DFT results

- C6H5ClN2 in P-1: PET-OMat-S+D3(BJ) (machine-learned potential) (remark: without LO-TO splitting) maximum zone-center phonon frequency (no LO-TO splitting) 3166 1/cm
- Ag in Fm-3m: r2SCAN meta-GGA electronic DOS in a window of about ±0.2 eV centered on the Fermi energy 0.257 states/eV per atom, mean magnitude of the group velocity on the Fermi surface 14.73 10⁵ m/s
- Ba2Pb4HfO8 in I4/mmm, at 3 GPa: HSE06 hybrid DFT volume per atom 18.3 Å3/atom
- Ti2CrMo in P4/mmm: rev-vdW-DF2+SOC net magnetic moment μ 0.52 Bohr magnetons per atom
- BiSc5Se6Te3 in P3m1: r2SCAN+D3(BJ) calculated E_g (direct) 1.282 eV
- Ta4Mo in I4/m: PET-OMat-S (machine-learned potential) frequency of the lowest Γ-point optical mode (negative values denote imaginary frequencies) 107.5 1/cm
- GdOH in R-3m: DFT (PBEsol) (remark: without LO-TO splitting) maximum zone-center phonon frequency (no LO-TO splitting) 1052 1/cm
- HfFeBC in P4/nmm: HSE06 hybrid DFT (remark: not the ground state; doubtful: it includes the strain energy of another functional's geometry) E_form -0.46 eV/atom
- Zn2TeSO8 in P-4m2: HSE06 hybrid DFT volume per atom 22.7 Å3/atom
- SrZnBiSb in I4/mmm: DFT (PBEsol) (remark: without LO-TO splitting) maximum zone-center phonon frequency (no LO-TO splitting) 174 1/cm
- LiSc2RuO6 in C2/m: DFT (PBEsol) calculated band gap E_g 0.00 eV
- Fe10CoPd in C2/m, [010] axis strained uniaxially by -1%: HSE06 hybrid DFT net magnetic moment μ 2.59 Bohr magnetons per atom
- Mn3Sn in Fm-3m: PBEsol+SOC (remark: not the ground state) net magnetic moment μ 2.39 Bohr magnetons per atom
- FeSn4 in P4/mcc: WC volume per atom 22.3 Å3/atom
- Cs4Ag2PBi in Amm2: HSE06 hybrid DFT E_onset (α = 10 μm⁻¹) 2.297 eV, power reflection coefficient at 589 nm 27.80 %, index of refraction n for 589 nm light 3.225, Im(ñ) at 589 nm 0.118, index of refraction n for 193 nm light 1.129, Im(ñ) at 193 nm 0.930
- CaCoAgSi2 in I-4m2: HSE06 hybrid DFT elastic modulus C13 58.97 GPa, elastic modulus C33 159.6 GPa, elastic modulus C44 54.27 GPa, maximum spin magnetic moment on a single atom 1.986 μ_B, Poisson's ratio (Voigt–Reuss–Hill average) 0.243, longitudinal acoustic velocity (polycrystalline average) 5.586 km/s